Crystal & Symmetry & Case & Functional & Remark & Substitutional energy [eV] \\
\hline
Ir$_{3}$Pt & P4/mmm & Fe atom occupying a Pt lattice site, substituted fraction x = 1/8 & DFT-PBEsol & - & -0.4 \\
ordered LaIn$_{0.5}$Ga$_{0.5}$ & P4/mmm & Cu atom occupying a Ga lattice site, substituted fraction x = 1/8 & r²SCAN+SOC & doubtful: it includes the strain energy of another functional's geometry & 1.1 \\
CoSb2-type IrN$_{2}$ & - & Ta atom occupying an Ir lattice site, substituted fraction x = 1/12 & DFT-PBEsol & - & -1.8 \\
ordered Hf$_{0.5}$Zr$_{0.5}$As$_{0.5}$P$_{0.5}$ & P$\bar{3}$m1 & Ti atom occupying a Hf lattice site, substituted fraction x = 1/8 & r²SCAN+SOC & doubtful: it includes the strain energy of another functional's geometry & 0.3 \\
VTe$_{2}$ & P$\bar{3}$m1 & Mn atom occupying a vanadium lattice site, substituted fraction x = 1/9 & MACE-MPA-0 (machine-learned potential) & doubtful: it includes the strain energy of another functional's geometry & -0.5 \\
Tl$_{5}$Te$_{3}$ & I4/mcm & S atom occupying a Te lattice site (10-fold site), substituted fraction x = 1/12 & DFT (LDA) & - & 0.0 \\
MgCd6ZnSe8 & P-42m & Te substituting for Se (next to 3 Cd and 1 Mg), 1 in 16 & DFT-r2SCAN & - & 0.6 \\
MnIr8 & I4/mmm & Fe substituting for Ir (next to 10 Ir and 2 Mn), 1 in 24 & DFT-r2SCAN & doubtful & 0.0 \\